DFT results

| compound | space group | system | functional | remark | result | measured |
|---|---|---|---|---|---|---|
| ZrSnO4 | C2/m, #12 | - | DFT (LDA) | doubtful: it includes the strain energy of another functional's geometry | E_mix (ref. SnO2 and ZrO2, both C2/m) -16.86 meV atom⁻¹ | - |
| Au2In3Ag | R3m, #160 | - | PET-OMAD-S (machine-learned potential) | - | bulk modulus K 74 GPa | - |
| MgCdSTe | R3m, #160 | (0001) in-plane biaxial strain of +2%, no out-of-plane cell relaxation | DFT-PBEsol | - | E_strain 7.025 meV atom⁻¹; mean in-plane stress σ∥ (positive = tensile) 1.963 GPa | - |
| AgCoPd2As2 | P-4m2, #115 | - | r2SCAN+rVV10 | - | cell volume per atom 15.5 A^3/atom | - |
| GaAlS2Se | Cm, #8 | - | DFT-PBEsol | - | bulk modulus K 33 GPa | - |
| B7NP6 | R3 | on the lattice of B7NAs6 | DFT-HSE06 | - | calculated bandgap energy 2.45 eV | - |
| MgGeN2 | R3m, #160 | - | PET-OMat-S (machine-learned potential) | - | bulk modulus K 125 GPa | - |
| InGa2AsSb2 | P3m1 | -1.5% biaxial strain in the (10-10) plane | MACE-MPA-0 (machine-learned potential) | - | cell volume per atom 29.4 A^3/atom | - |
| Zn2SiO4 | I-42m, #121 | - | DFT-HSE06 | - | calculated bandgap energy 4.59 eV | Zn2SiO4 (willemite, R-3): band gap = 5.4 eV |
| LiNbIrIn | F-43m, #216 | - | DFT-PBEsol | - | electron effective mass m* 0.32 m_0 | - |
| RbLiCaTe2 | I-4m2, #119 | - | PET-OMAD-S (machine-learned potential) | - | elastic stiffness coefficient c44 2.08 GPa; Poisson's ratio νH in the Hill approximation 0.335 | - |
| BeCdSn2SbAs3 | Cm | - | DFT-r2SCAN | - | a 8.508 angstrom; lattice parameter b 8.517 angstrom; cell length c 7.201 angstrom; calculated density 5.524 g/cm³; mean nearest-neighbour (NN) spacing 2.428 angstrom; interaxial angle β in the conventional cell 125.7 deg | - |
| zinc-blende CdS | F-43m, #216 | under biaxial strain of +1% in the (110) plane | DD-PBE0 | - | calculated minimum direct energy gap 2.023 eV | unstrained CdS (β, zincblende, F-43m): band gap = 2.5 eV |
| MgCdZn2Te4 | R3m, #160 | - | DFT-r2SCAN | - | lowest optical phonon frequency at Γ (imaginary shown as negative) 26.18 cm^-1; Tr(κL)/3 at room temperature 5.511 W/mK; basal-plane (⊥ c) lattice thermal conductivity at room temperature 6.267 W/mK; average lattice thermal conductivity of the isotopically pure crystal at room temperature 5.673 W/mK | - |
| YScAg3 | Cmcm, #63 | - | PET-MAD-S 1.6 (machine-learned potential) | - | bulk modulus K 74 GPa | - |
| Ta2Nb2CN3 | Pmm2, #25 | - | DFT-PBEsol | - | lowest optical phonon frequency at Γ (imaginary shown as negative) 119.0 cm^-1; e-ph coupling constant 0.308; electron mean free path at room temperature 5.858 nm | - |